Simulation summary

1. Al2GeS [#122]: DFT (r2SCAN) max. phonon frequency 428 cm-1, highest long-wavelength LO phonon frequency ωLO 428 cm-1, first moment of the normalized phonon density of states 246 cm-1, Debye temperature θD from the average phonon frequency 471 K, max. phononic bandgap width 28 cm-1, zero-point vibrational energy 45.7 meV atom⁻¹
2. Fe2P-type Mn2P: DFT (r2SCAN) max. phonon frequency 443 cm-1, first moment of the normalized phonon density of states 239 cm-1, Debye temperature θD from the average phonon frequency 459 K, max. phononic bandgap width 42 cm-1, zero-point vibrational energy 44.5 meV atom⁻¹, heat capacity per unit mass at constant volume and 298 K 0.471 kJ/(kg K)
3. Co2Si(P2O7)2 [#15]: r2SCAN+U max. phonon frequency 1306 cm-1, highest long-wavelength LO phonon frequency ωLO 1306 cm-1, first moment of the normalized phonon density of states 529 cm-1, Debye temperature θD from the average phonon frequency 1014 K, max. phononic bandgap width 159 cm-1, zero-point vibrational energy 98.3 meV atom⁻¹
4. NbF4 [#139]: r2SCAN+rVV10 max. phonon frequency 760 cm-1, highest long-wavelength LO phonon frequency ωLO 760 cm-1, first moment of the normalized phonon density of states 285 cm-1, Debye temperature θD from the average phonon frequency 546 K, max. phononic bandgap width 157 cm-1, zero-point vibrational energy 53.0 meV atom⁻¹
5. Ti2NbC [#12]: DFT (r2SCAN) max. phonon frequency 712 cm-1, first moment of the normalized phonon density of states 316 cm-1, Debye temperature θD from the average phonon frequency 607 K, max. phononic bandgap width 180 cm-1, zero-point vibrational energy 58.8 meV atom⁻¹, heat capacity per unit mass at constant volume and 298 K 0.399 kJ/(kg K)
6. BaIn(BF4)F2 [#1]: r2SCAN+rVV10 max. phonon frequency 1152 cm-1, highest long-wavelength LO phonon frequency ωLO 1152 cm-1, first moment of the normalized phonon density of states 321 cm-1, Debye temperature θD from the average phonon frequency 616 K, max. phononic bandgap width 239 cm-1, zero-point vibrational energy 59.7 meV atom⁻¹
7. Ba2SrBi2 [#36]: r2SCAN+rVV10 max. phonon frequency 148 cm-1, highest long-wavelength LO phonon frequency ωLO 148 cm-1, first moment of the normalized phonon density of states 74 cm-1, Debye temperature θD from the average phonon frequency 142 K, max. phononic bandgap width 12 cm-1, zero-point vibrational energy 13.8 meV atom⁻¹
8. Y3MnO6 [#36]: r2SCAN+U max. phonon frequency 682 cm-1, highest long-wavelength LO phonon frequency ωLO 682 cm-1, first moment of the normalized phonon density of states 324 cm-1, Debye temperature θD from the average phonon frequency 622 K, max. phononic bandgap width 0 cm-1, zero-point vibrational energy 60.3 meV atom⁻¹
9. Ba2Sc2O5 [#123]: DFT (r2SCAN) max. phonon frequency 800 cm-1, highest long-wavelength LO phonon frequency ωLO 800 cm-1, first moment of the normalized phonon density of states 282 cm-1, Debye temperature θD from the average phonon frequency 540 K, max. phononic bandgap width 78 cm-1, zero-point vibrational energy 52.4 meV atom⁻¹
10. ZnTe [P42/mnm]: r2SCAN+rVV10 (remark: has imaginary modes) max. phonon frequency 221 cm-1, highest long-wavelength LO phonon frequency ωLO 221 cm-1; vs experiment: ZnTe (F-43m): zone-centre LO phonon = 210 cm⁻¹ (low temperature, from phonon peak separation, cathodoluminescence phonon replicas)
11. ZrSi64 [#215]: DFT (r2SCAN) max. phonon frequency 528 cm-1, first moment of the normalized phonon density of states 325 cm-1, Debye temperature θD from the average phonon frequency 624 K, max. phononic bandgap width 16 cm-1, zero-point vibrational energy 60.4 meV atom⁻¹, heat capacity per unit mass at constant volume and 298 K 0.688 kJ/(kg K)
12. Ti3P-type Ta3Ge: DFT (r2SCAN) max. phonon frequency 284 cm-1, first moment of the normalized phonon density of states 157 cm-1, Debye temperature θD from the average phonon frequency 302 K, max. phononic bandgap width 41 cm-1, zero-point vibrational energy 29.2 meV atom⁻¹, heat capacity per unit mass at constant volume and 298 K 0.153 kJ/(kg K)
13. CsXeF7 [#198]: DFT (r2SCAN) max. phonon frequency 568 cm-1, highest long-wavelength LO phonon frequency ωLO 568 cm-1, first moment of the normalized phonon density of states 239 cm-1, Debye temperature θD from the average phonon frequency 459 K, max. phononic bandgap width 94 cm-1, zero-point vibrational energy 44.5 meV atom⁻¹
14. Gd4Zr3O12 [#1]: DFT (r2SCAN) max. phonon frequency 708 cm-1, highest long-wavelength LO phonon frequency ωLO 704 cm-1, first moment of the normalized phonon density of states 324 cm-1, Debye temperature θD from the average phonon frequency 622 K, max. phononic bandgap width 30 cm-1, zero-point vibrational energy 60.3 meV atom⁻¹
15. ZnAlPS [#160]: DFT (r2SCAN) max. phonon frequency 498 cm-1, highest long-wavelength LO phonon frequency ωLO 498 cm-1, first moment of the normalized phonon density of states 262 cm-1, Debye temperature θD from the average phonon frequency 502 K, max. phononic bandgap width 33 cm-1, zero-point vibrational energy 48.6 meV atom⁻¹
16. Ba3Ge2B6O16 [#2]: DFT (r2SCAN) max. phonon frequency 1439 cm-1, highest long-wavelength LO phonon frequency ωLO 1429 cm-1, first moment of the normalized phonon density of states 533 cm-1, Debye temperature θD from the average phonon frequency 1022 K, max. phononic bandgap width 102 cm-1, zero-point vibrational energy 99.1 meV atom⁻¹